Simulation summary

Crystal  Space group  System  Functional  Remark  Substitution energy [eV]
Ca<sub>4</sub>IrO<sub>6</sub>  R-3c  In substituting for Ca (8-fold site), 1 in 16  PET-OMat-S+D3(BJ) (machine-learned potential)  -  3.79
TaCrGa  C2/m  Fe substituting for Cr, 1 in 12  MS-PBEl  doubtful: it includes the strain energy of another functional's geometry  -0.08